DFT results

Sc5Sn3 on diamond(110)
functional: DFT-r2SCAN
interface energy per unit area: 3.41 J/m²

interface between Sc3In and N-terminated diamond (110)
functional: DFT-r2SCAN
interface energy per unit area: 3.63 J/m²

interface between PtSn and AlGaN2 (000-1)
functional: DFT-r2SCAN
interface energy per unit area: 2.24 J/m²

interface between YGa2 and SiGe (110)
functional: DFT-r2SCAN
interface energy per unit area: 0.51 J/m²

interface between NiSi and Si (111), with N segregation
functional: DFT-r2SCAN
interface energy per unit area: 0.88 J/m²

interface between NbC and AlGaAs2 (001)
functional: DFT-r2SCAN
interface energy per unit area: 0.74 J/m²

interface between TiTe and GaN (000-1)
functional: DFT-r2SCAN
interface energy per unit area: -0.51 J/m²

interface between YPt2 and Si (100)
functional: DFT-r2SCAN
interface energy per unit area: 0.11 J/m²